First-principles data

[r²SCAN] RbNi2Se3 (R-3m): electric field gradient (EFG) Vzz at rubidium nuclei = -2.81 ×10²¹ V/m², electric field gradient asymmetry η at the rubidium nucleus = 0.00, size of the Rb NMR quadrupolar coupling CQ = 9.08 MHz, highest ν_NQR(Rb) = 4.54 MHz, electric field gradient (EFG) Vzz at selenium nuclei = -7.66 ×10²¹ V/m², electric field gradient asymmetry η at the selenium nucleus = 0.63
[r²SCAN] TiRh4Al5 (P4/mmm): electric field gradient (EFG) Vzz at titanium nuclei = 3.52 ×10²¹ V/m², electric field gradient asymmetry η at the titanium nucleus = 0.00, size of the Ti NMR quadrupolar coupling CQ = 21.1 MHz, highest ν_NQR(Ti) = 4.51 MHz
[r2SCAN+U] CsBa2Fe2F11 (I4/mmm): electric field gradient (EFG) Vzz at cesium nuclei = -7.28 ×10²¹ V/m², electric field gradient asymmetry η at the cesium nucleus = 0.00, size of the Cs NMR quadrupolar coupling CQ = 0.603 MHz, highest ν_NQR(Cs) = 0.129 MHz, electric field gradient (EFG) Vzz at barium nuclei = -1.57 ×10²¹ V/m², electric field gradient asymmetry η at the barium nucleus = 0.00
[r²SCAN] Y2Pd3ZnSi4 (P-4m2): electric field gradient (EFG) Vzz at yttrium nuclei = 3.94 ×10²¹ V/m², electric field gradient asymmetry η at the yttrium nucleus = 0.22, electric field gradient (EFG) Vzz at zinc nuclei = -2.21 ×10²¹ V/m², electric field gradient asymmetry η at the zinc nucleus = 0.00, size of the Zn NMR quadrupolar coupling CQ = 6.52 MHz, highest ν_NQR(Zn) = 1.96 MHz
[r2SCAN+rVV10] K2Mg2Se2S (C2/m): electric field gradient (EFG) Vzz at potassium nuclei = 2.70 ×10²¹ V/m², electric field gradient asymmetry η at the potassium nucleus = 0.19, size of the K NMR quadrupolar coupling CQ = 3.93 MHz, highest ν_NQR(K) = 1.98 MHz, electric field gradient (EFG) Vzz at magnesium nuclei = -1.07 ×10²¹ V/m², electric field gradient asymmetry η at the magnesium nucleus = 0.52
[r2SCAN+U] CuFeF6 (Fm-3m): electric field gradient (EFG) Vzz at copper nuclei = 0.00 ×10²¹ V/m², electric field gradient (EFG) Vzz at iron nuclei = 0.00 ×10²¹ V/m², electric field gradient (EFG) Vzz at fluorine nuclei = 18.9 ×10²¹ V/m², electric field gradient asymmetry η at the fluorine nucleus = 0.00
[r²SCAN] L12-ordered AgAu3: electric field gradient (EFG) Vzz at silver nuclei = 0.00 ×10²¹ V/m²
[r2SCAN+U+rVV10] Rb2NaVBr6 (Fm-3m): electric field gradient (EFG) Vzz at rubidium nuclei = 0.184 ×10²¹ V/m², electric field gradient asymmetry η at the rubidium nucleus = 0.00, size of the Rb NMR quadrupolar coupling CQ = 0.594 MHz, highest ν_NQR(Rb) = 0.297 MHz, electric field gradient (EFG) Vzz at sodium nuclei = 0.00 ×10²¹ V/m², electric field gradient (EFG) Vzz at vanadium nuclei = 7.15 ×10²¹ V/m²